Compound	Symmetry	Case	Functional	Result
cubic Cs2AgBiBr6	-	point defect Na_Ag, substituted fraction x = 1/4	r²SCAN	calculated E_LUMO − E_HOMO 1.554 eV
delta-GaSe	-	nanosheet, 1 layer thick	PBE+D3(BJ)	electron band mass 0.16 m_0
SiSn	P1	point defect V_Sn^{0} (site 1 of 6), 24 atoms/cell	GGA-PBEsol	calculated E_LUMO − E_HOMO 0.000 eV
1T-HfSe2	P-3m1	sheet, 4 layers	LAK	conduction band minimum below the vacuum level 4.95 eV